Calculated properties

With one-shot HSE06 on r²SCAN+rVV10 orbitals and geometries, we obtain for a suspended 6-cation-layer-thick TiO2 membrane cut parallel to the (101) plane of anatase (I41/amd) (2×1 cell with bare faces: 1 Ce substituted for Ti, 39 Å² cell, dopant layer = outermost cation layer) (remark: the same calculation in r2SCAN+rVV10 missed its lab check) a Ce segregation energy from the middle of the slab, negative values favourable of -0.918 eV per Ce.
With LDA on r²SCAN+rVV10 geometries, we obtain for a free-standing (001) slab of polar orthorhombic (Pca21) ZrO2 with 6 cation layers (1 Ce_Zr per 1×2 surface cell (53 Å²) in cation layer 1 from the P+ surface, 2 × (OH⁻ on P+, H⁺ on P−) adsorbed per cell, polar axis ∥ [001]) (remark: the same calculation in r2SCAN+rVV10 missed its lab check) a Ce segregation energy from the middle of the slab, negative values favourable of -0.411 eV per Ce.
With one-shot HSE06 on r²SCAN+rVV10 orbitals and geometries, we obtain for an M-phase (P21/c) Hf0.5Zr0.5O2 (-111) film with 6 layers of metal ions and vacuum on both sides (Hf and Zr in alternate planes, bare, doped with 1 Ce for Hf per 44 Å² cell, dopants in the second cation layer) (remark: the same calculation in r2SCAN+rVV10 missed its lab check) a Ce segregation energy from the middle of the slab, negative values favourable of -0.042 eV per Ce.